Calculated properties

TASK predicts that Si on Ga's site with added H near the interface of SiO2 on the polar faces of GaN (3.3 Å deep in GaN, interface 1, Ga-face (0001) GaN/SiO2) (remark: one site in one model; shallow levels aren't counted; its depth differs with its charge) has an energetically favoured charge state with EF at the top of the GaN valence band of 2 e and a favored charge state under n-type-limit conditions, EF = EC of GaN of 0.00 e. HSE predicts that interstitial H near the interface of Si3N4 on the polar faces of GaN (2.3 Å into the GaN from interface 1, the Ga face, (0001), of GaN against Si3N4, bonded to 1 N at charge +1, bonded to 2 Ga at charge -1) (remark: one site in one model; shallow levels aren't counted) has an energetically favoured charge state with EF at the top of the GaN valence band of 1 e and a favored charge state under n-type-limit conditions, EF = EC of GaN of -1 e. HISS predicts that a Ga vacancy near the interface of pseudomorphic Al0.5Ga0.5N on GaN(0001) (4.1 Å into the Al0.5Ga0.5N from interface 1, the Ga face, (0001), of GaN against Al0.5Ga0.5N, at a site bonded to 4 N) (remark: one site in one model; shallow levels aren't counted; the defect moves or rebonds away from this site; a broken-symmetry spin state) has an energetically favoured charge state with EF at the top of the GaN valence band of 4 e and a favored charge state under n-type-limit conditions, EF = EC of GaN of -3 e.